Q: What does RPBE//rev-vdW-DF2 give for *CH₃CH(CH₃)OH → *CH₃CH(CH₂)OH + *H on CH₂CHCH₂*-precovered Mo(110), 2.7 CH₂CHCH₂* nm⁻² (supercell area of 1.12 nm²)?
A: The transition-state energy relative to that on the clean surface, both referenced to the gas phase is 0.64 eV.

Task: estimate the rev-vdW-DF2 result for the elementary reaction TiI₄* → TiI₃* + I* on the Si-terminated (111) surface of C54-phase TiSi₂ at a preadsorbed H coverage of 17.6 nm⁻² (supercell area of 1.36 nm²) (remark: this method missed its lab check on clean surfaces' barriers; the layer has a lower arrangement that the search missed; the saddle has no imaginary mode on a rigid slab; the surface itself rearranges; the layer rearranges into a lower form than its reference; the search may have missed a lower arrangement of the layer; may include a further rebuilding of the surface; it binds differently on the clean surface; the clean surface's value is doubtful).
Answer: transition-state energy relative to that on the clean surface, both referenced to the gas phase 1.59 eV

Task: estimate the r2SCAN+rVV10//rev-vdW-DF2 result for the dissociation of adsorbed HCOOH into adsorbed HCOO and H on Rh(111) with 1.3 preadsorbed Cp ligands per nm² (supercell area of 1.57 nm²) (remark: the same calculation in rev-vdW-DF2 missed its lab check on clean surfaces' barriers; the slab's lower magnetic state isn't used; the clean surface's cell may differ in width).
Answer: transition-state energy relative to that on the clean surface, both referenced to the gas phase -0.10 eV

Task: estimate the RPBE//rev-vdW-DF2 result for the dissociation of adsorbed Co(CH₂CHCH₂)(CO)₃ into adsorbed Co(CO)₃ and CH₂CHCH₂ on Si-terminated CoSi₂(111) with 6.1 preadsorbed Co atoms per nm² (supercell area of 1.49 nm²) (remark: the barrier may be far too high, as the path may not begin at the reactant's lowest pose; a lower path, on which other bonds change too, may exist; only an estimate, as no saddle converged; it binds differently on the clean surface; the clean surface's value is doubtful).
Answer: transition-state energy relative to that on the clean surface, both referenced to the gas phase -1.21 eV

Q: What does optB88-vdW//rev-vdW-DF2 give for the reaction SiCl₄* → SiCl₃* + Cl* on Ni/Si-terminated NiSi(111) precovered with 1.9 (Cp) per nm² (supercell area of 1.54 nm²) (remark: the same calculation in rev-vdW-DF2 missed its lab check on clean surfaces' barriers; the saddle is mainly another motion than the bond's breaking; the clean surface's cell may differ in width)?
A: The transition-state energy relative to that on the clean surface, both referenced to the gas phase is -0.25 eV.

Task: estimate the r2SCAN+rVV10//rev-vdW-DF2 result for the step (CH₃)₂NNH₂* → N(CH₃)₂* + NH₂* on the (0001) surface of ruthenium precovered with 1.3 PhEt per nm² (1.59 nm² cell, PhEt: ethylbenzene) (remark: the same calculation in rev-vdW-DF2 missed its lab check on clean surfaces' barriers; the clean surface's cell may differ in width).
Answer: transition-state energy relative to that on the clean surface, both referenced to the gas phase 0.42 eV

Task: estimate the r2SCAN+rVV10//rev-vdW-DF2 result for *Ir(CH₂CHCH₂)(CO)₃ → *Ir(CH₂CHCH)(CO)₃ + *H on CH₂CHCH₂*-precovered Ir(111), 3.1 CH₂CHCH₂* nm⁻² (supercell area of 1.61 nm²) (remark: the same calculation in rev-vdW-DF2 missed its lab check on clean surfaces' barriers; the barrier may be far too high, as the path may not begin at the reactant's lowest pose; it binds differently on the clean surface).
Answer: transition-state energy relative to that on the clean surface, both referenced to the gas phase 0.97 eV

Task: estimate the rev-vdW-DF2 result for the reaction Si2Cl6* → 2 SiCl3* on Ni-terminated δ-Ni2Si(100) (axes b < a < c) precovered with 1.9 CH2CHCH2 per nm² (1.05 nm² cell) (remark: this method missed its lab check on clean surfaces' barriers; the barrier may be too high, as the path starts above the reactants' lowest state; the layer rearranges into a higher form than its reference, and a lower one may exist; the clean surface's value is doubtful; it binds differently on the clean surface).
Answer: transition-state energy relative to that on the clean surface, both referenced to the gas phase 1.35 eV

Task: estimate the optB88-vdW//rev-vdW-DF2 result for *Si₂H₆ + *Cl → *SiH₃SiH₂ + *HCl on tetragonal MoSi₂(112), Si-terminated, with 8.1 Cl/nm² preadsorbed (supercell area of 1.24 nm²) (remark: the same calculation in rev-vdW-DF2 missed its lab check on clean surfaces' barriers; the layer has a lower arrangement that the search missed; the barrier may be too high, as the path starts above the reactants' lowest state; the surface itself rearranges; the layer rearranges into a higher form than its reference, and a lower one may exist; may include a further rebuilding of the surface).
Answer: transition-state energy relative to that on the clean surface, both referenced to the gas phase 1.86 eV

Task: estimate the optB88-vdW//rev-vdW-DF2 result for the reaction Ru(CO)* → Ru* + CO* on Al-terminated RuAl(100) precovered with 16.7 O per nm² (supercell area of 1.07 nm²) (remark: the same calculation in rev-vdW-DF2 missed its lab check on clean surfaces' barriers; the layer has a lower arrangement that the search missed; the surface itself rearranges; counts from the reactant's rearranged layer; the top may be too high, as its layer is in a higher form than the reactant's; only an estimate, as no saddle converged).
Answer: transition-state energy relative to that on the clean surface, both referenced to the gas phase 0.70 eV

Q: What does optB88-vdW//rev-vdW-DF2 give for the reaction Rh(CH2CHCH2)(CO)* → Rh(CH2CHCH2)* + CO* on Si-terminated MnP-type RhSi(011) (axes b < a < c) precovered with 15.2 Si per nm² (1.58 nm² cell) (remark: the same calculation in rev-vdW-DF2 missed its lab check on clean surfaces' barriers; the surface itself rearranges; the clean surface's value is doubtful)?
A: The transition-state energy relative to that on the clean surface, both referenced to the gas phase is -0.64 eV.

Task: estimate the r2SCAN+rVV10//rev-vdW-DF2 result for dissociation of adsorbed SiH₂I₂ into SiH₂I* and I* on Si-terminated TaSi₂(101̄2) bearing 3.9 N(CH₃)₂ per nm² (supercell area of 1.53 nm²) (remark: the same calculation in rev-vdW-DF2 missed its lab check on clean surfaces' barriers; the layer rearranges into a higher form than its reference, and a lower one may exist; only an estimate, as no saddle converged; it binds differently on the clean surface).
Answer: transition-state energy relative to that on the clean surface, both referenced to the gas phase 1.40 eV

Q: What does r2SCAN+rVV10//rev-vdW-DF2 give for the reaction Ni(CH2CHCH2)2* → Ni(CH2CHCH2)(CH2CHCH)* + H* on Al/Ni-terminated NiAl(110) precovered with 12.8 Al per nm² (0.94 nm² cell) (remark: the same calculation in rev-vdW-DF2 missed its lab check on clean surfaces' barriers; the surface itself rearranges; it binds differently on the clean surface)?
A: The transition-state energy relative to that on the clean surface, both referenced to the gas phase is -0.56 eV.

Q: What does RPBE//rev-vdW-DF2 give for H loss from N(CH₃)₂* to give CH₃NCH₂* and H* on the Si-terminated (101̄2) facet of NbSi₂ already carrying 5.9 C adatoms per nm² (supercell area of 1.53 nm²) (remark: the layer has a lower arrangement that the search missed; the surface itself rearranges; counts from the reactant's rearranged layer; the top may be too high, as its layer is in a higher form than the reactant's; the search may have missed a lower arrangement of the layer; the layer is metastable; a lower path, on which other bonds change too, may exist; the barrier may be too low, as DFT didn't follow the whole path)?
A: The transition-state energy relative to that on the clean surface, both referenced to the gas phase is 0.46 eV.

Q: What does r2SCAN+rVV10//rev-vdW-DF2 give for the reaction Sc(acac)3* → Sc(CH3C(O)CHC(CH2)O)(acac)2* + H* on Al/Sc-terminated Al3Sc(111) precovered with 2.5 CH3CH(CH2)CH3 per nm² (2.03 nm² cell, acac: acetylacetonate) (remark: the same calculation in rev-vdW-DF2 missed its lab check on clean surfaces' barriers; it binds differently on the clean surface)?
A: The transition-state energy relative to that on the clean surface, both referenced to the gas phase is 1.01 eV.

Task: estimate the optB88-vdW//rev-vdW-DF2 result for the reaction TiCpCl3* → Ti(cyclo[CCHCHCHCH])Cl3* + H* on Al-terminated γ-TiAl(110) precovered with 7.3 Cl per nm² (1.37 nm² cell) (remark: the same calculation in rev-vdW-DF2 missed its lab check on clean surfaces' barriers; the surface itself rearranges; counts from the reactant's rearranged layer; the top may be too high, as its layer is in a higher form than the reactant's; the search may have missed a lower arrangement of the layer; may include a further rebuilding of the surface; the layer is metastable).
Answer: transition-state energy relative to that on the clean surface, both referenced to the gas phase 0.02 eV

Q: What does RPBE//rev-vdW-DF2 give for the reaction Co(CO)(NO)* → Co(NO)* + CO* on Al/Co-terminated CoAl(110) precovered with 11.0 O per nm² (0.91 nm² cell) (remark: the surface itself rearranges; the program warned about an electronic state; it binds differently on the clean surface)?
A: The transition-state energy relative to that on the clean surface, both referenced to the gas phase is 1.34 eV.

Task: estimate the RPBE//rev-vdW-DF2 result for the reaction WBr5* + Si* → WBr4* + SiBr* on Si-terminated tetragonal WSi2(112) precovered with 14.5 Si per nm² (1.24 nm² cell) (remark: the surface itself rearranges; the search may have missed a lower arrangement of the layer; only an estimate, as no saddle converged).
Answer: transition-state energy relative to that on the clean surface, both referenced to the gas phase 0.80 eV

Q: What does RPBE//rev-vdW-DF2 give for the reaction Co(iPr-amd)2* → Co(CH3CH(CH2)NC(CH3)NCH(CH3)CH3)(iPr-amd)* + H* on Co/Si-terminated CoSi(100) precovered with 5.1 Cl per nm² (1.56 nm² cell, iPr-amd: N,N'-diisopropylacetamidinate) (remark: the surface itself rearranges; the layer rearranges into a higher form than its reference, and a lower one may exist; the clean surface was searched harder than the layer; may be bound too weakly, as this method favours another spin; it binds differently on the clean surface)?
A: The transition-state energy relative to that on the clean surface, both referenced to the gas phase is 5.25 eV.

Task: estimate the optB88-vdW//rev-vdW-DF2 result for the MoBr₄* → MoBr₃* + Br* elementary reaction on Si-terminated Mo₃Si ((110) facet) with an Br precoverage of 7.4 per nm² (supercell area of 1.35 nm²) (remark: the same calculation in rev-vdW-DF2 missed its lab check on clean surfaces' barriers; it binds differently on the clean surface).
Answer: transition-state energy relative to that on the clean surface, both referenced to the gas phase 5.17 eV

Task: estimate the optB88-vdW//rev-vdW-DF2 result for the reaction SiHCl3* → SiHCl2* + Cl* on Si-terminated IrSi(011) (axes b < a < c) precovered with 7.6 Cl per nm² (supercell area of 1.57 nm²) (remark: the same calculation in rev-vdW-DF2 missed its lab check on clean surfaces' barriers; the layer rearranges into a higher form than its reference, and a lower one may exist; the clean surface's value is doubtful).
Answer: transition-state energy relative to that on the clean surface, both referenced to the gas phase 1.89 eV

Q: What does r2SCAN+rVV10//rev-vdW-DF2 give for the splitting of surface-bound CH₃CHCH₂ into surface-bound CH₂CHCH₂ and H on the Al/Rh-terminated (110) face of RhAl already carrying 5.9 Al(CH₃) adsorbates per square nanometer (supercell area of 1.01 nm²) (remark: the same calculation in rev-vdW-DF2 missed its lab check on clean surfaces' barriers; the layer rearranges into a higher form than its reference, and a lower one may exist; it binds differently on the clean surface)?
A: The transition-state energy relative to that on the clean surface, both referenced to the gas phase is 2.86 eV.

Task: estimate the r2SCAN+rVV10//rev-vdW-DF2 result for the reaction Cu(dmap)2* → Cu(dmap)* + dmap* on Al-terminated θ-CuAl2(001) precovered with 3.8 CH3 per nm² (1.83 nm² cell, dmap: 1-dimethylamino-2-propoxide) (remark: the same calculation in rev-vdW-DF2 missed its lab check on clean surfaces' barriers; the saddle has no imaginary mode on a rigid slab; the surface itself rearranges; the layer rearranges into a higher form than its reference, and a lower one may exist; the search may have missed a lower arrangement of the layer; the clean surface was searched harder than the layer; the clean surface's value is doubtful).
Answer: transition-state energy relative to that on the clean surface, both referenced to the gas phase -0.05 eV